| Crystal | Symmetry | System | Method | Remark | Result |
|---|---|---|---|---|---|
| TiAl | P4/mmm, No. 123 | freestanding 0.42-nm-thick (110)-oriented thin film, indices of the four-atom cell, 3 atomic layers, both faces Al-terminated, 300 K, current along [001] | RPBE on rescaled r2SCAN geometries | not checked against measurements | ballistic electrical conductance per unit transverse length 3.29 G₀/nm; Sharvin conductance per unit area 0.598 ×10¹⁵ S/m²; ratio of ballistic conductance per cross-sectional area to that of the bulk 0.835; bulk-normalized conductivity (CRTA, same τ as bulk) 0.756 |
| pristine Ru(0001) | - | ordered monolayer of the thiol C11H25NS (R-SH → RS* + ½ H2, R = 11-aminoundecyl), coverage 4.54 molecules nm⁻², 2 per surface cell | optB88-vdW on rev-vdW-DF2 geometries | not checked against measurements; noisy by about 0.05 eV | work function of the surface without the monolayer 5.32 eV |